formula  space group  system  functional  remark  result  experimental value
Al2S2Se  Cc, No. 9  -  PET-OMat-S (machine-learned potential)  -  formation energy per atom -1.0 eV per atom  -
ScSiSe3  R-3, No. 148  -  evGW@r²SCAN  -  calculated Eg 3.0 eV  -
Cd2TiSe2S2  Fmm2  -  hybrid DFT (HSE06)  -  calculated Eg 2.1 eV  -
AgAuSb4  P2/m, No. 10  -  PET-OMAD-S (machine-learned potential)  without LO-TO splitting  highest phonon wavenumber at q = 0 (without LO–TO splitting) 133 1/cm  -
Hf4N2AsTe  P-6m2, No. 187  -  HSEsol  -  DOS within ~0.2 eV of EF 0.323 states/eV per atom  -
SnGeO2  P4mm  -  rVV10  -  average volume per atom 17 A^3/atom  -
ordered Cd0.5Hg0.5Se0.25Te0.75  P3m1, No. 156  -  WC  doubtful: it includes the strain energy of another functional's geometry  formation energy per atom -0.3 eV per atom  -
Ga4InMgO8  F-43m, No. 216  -  MACE-MPA-0 (machine-learned potential)  -  K0 141 GPa  -
VTaZnO6  P1, No. 1  -  DFT (PBEsol)  -  Hill-averaged shear modulus GH 19.70 GPa; Hill-averaged Young's modulus 47.81 GPa; Γ-point frequency of the computational cell's topmost phonon branch 972.6 1/cm; ν (Hill average) 0.214; aggregate compressional wave velocity VP 3.257 km s⁻¹; transverse sound velocity vt of the polycrystalline aggregate 1.965 km s⁻¹  -
wolframite-type VInO4  -  (001) biaxial strain, ε = +3%  r²SCAN+rVV10  -  calculated minimum direct band gap 1.974 eV  -
PtTi4  R-3m, No. 166  -  DFT (r2SCAN)  -  average volume per atom 16 A^3/atom  -
ordered In0.2Ga0.8P0.8Sb0.2  R3m, No. 160  -  DFT (PBEsol)  -  Hill-averaged shear modulus GH 39.24 GPa; Hill-averaged Young's modulus 99.33 GPa; elastic stiffness coefficient c11 127.9 GPa; elastic stiffness coefficient c12 45.17 GPa; elastic stiffness coefficient c13 35.78 GPa; elastic stiffness coefficient c33 147.2 GPa  -
InAl4N5  R3m  -  MS0  -  directionally averaged hole effective mass (harmonic mean) 0.736 m_e  -
CdSe  Cmc21, No. 36  -  DFT (r2SCAN)  -  unit-cell edge length a 4.341 Å; b lattice parameter 7.516 Å; unit-cell parameter c 7.078 Å; calculated density 5.504 g/cm^3; average nearest-neighbor distance 2.655 Å; average bond length from Cd to its 4 closest atoms 2.657 Å  CdSe (P63mc): density = 5.74 g/cm³ (300 K)
MnSc2S2Se2  P1  -  DFT (r2SCAN)  -  me* 2.30 m_e  -
TiTe2  R3m, No. 160  -  DFT-LDA  -  DOS within ~0.2 eV of EF 0.646 states/eV per atom; mean magnitude of the group velocity on the Fermi surface 2.762 10⁵ m/s  -